DFT results

Within DFT (r2SCAN), the Mössbauer hyperfine parameters of 99Ru in monoclinic Ca₂ScRuO₆ (space group P2₁/c) is found to have a δ_IS (Ru, rel. to Ru metal) of 0.08 mm/s, a Ru quadrupole interaction eQV_zz of -0.07 mm/s, a zz component of the Ru electric-field-gradient tensor in its principal axis system of -0.94 ×10²¹ V/m² and a η_Q(Ru) of 0.63.

Within r2SCAN+rVV10, cubic ordered InSb₀.₇₅As₀.₂₅ (space group P4̄3m) is found to have a real part of the dielectric constant at a wavelength of 633 nm of 13 and a dielectric loss factor ε″ at 633 nm wavelength of 11.

chiolite-type Na₅Cr₃F₁₄ was studied in r2SCAN+U, where its n-type DOS effective mass equals 3.8 m₀, its CB effective density of states at 300 K equals 1.9e+20 cm⁻³, its E(next same-spin CB) − E(lowest CB) equals 0.07 eV, its effective hole mass for density of states calculations equals 22 m₀, its effective DOS N_v (T = 300 K) equals 2.5e+21 cm⁻³ and its E(VB) − E(VB−1) in the spin channel of the valence-band maximum equals 0.02 eV.

Within DFT (r2SCAN), cubic ErPd₃S₄ (space group Pm3̄n) is found to have a L* (CIELAB colour) of 70, a CIE 1976 a* coordinate of 4, a color parameter b* of 3 and a CIE 1976 a,b chroma of 4.